At the r²SCAN level, a neutral Ge-on-Mo antisite (next to 3 Ge and 7 Si) in W2Mo2Ge3Si5 (Pm) (24-atom cell, from the pure elements) shows a formation energy of 5.87 eV. According to LDA, Pd5CuP2As2 (Fmm2) (remark: doubtful: it includes the strain energy of another functional's geometry) has a formation energy of -0.18 eV per atom. According to rev-vdW-DF2, a two-dimensional structure of BiSnSbTe4 (R3m) (thickness 1 layer) has an ionization energy of 5.21 eV. At the LDA level, Cr2SbBr2I (Pmm2) shows a magnetic moment of 1.10 μB per atom. According to r²SCAN, the (110) surface of Ac (Fm-3m) (11.7 Å film) (remark: doubtful) has a density of states within about 0.2 eV of the Fermi level of 1.610 states/eV per atom. According to PBE+D3(BJ), ReWNbS6 (Cm) has a mean spacing of the layers of 6.013 Å. At the PBEsol level, a (100)-oriented MnP-type nickel monosilicide surface (slab thickness = 5.0 Å) (remark: doubtful: it includes the strain energy of another functional's geometry) shows a surface energy of 2.54 J/m². At the PBE level, AlBN2 (Pmc21) shows a calculated band gap of 4.06 eV. At the PET-MAD-S 1.6 (machine-learned potential) level, NbTaC (P3m1) (remark: without LO-TO splitting) shows a highest zone-center phonon of 603 cm⁻¹. At the PBE level, a (001) slab of powellite (calcium molybdate) (slab thickness = 5.8 Å) shows a mean distance to the nearest neighbour of 1.873 Å, a distance between the film's outermost nuclei of 4.764 Å and a shortest distance between two atoms of 1.756 Å. At the HSE06@PBE level, Cd4S2SeTe (Cm) shows a calculated band gap of 1.18 eV. According to MACE-MPA-0 (machine-learned potential), PdCo (P-6m2) has a volume of 13.4 Å³ per atom.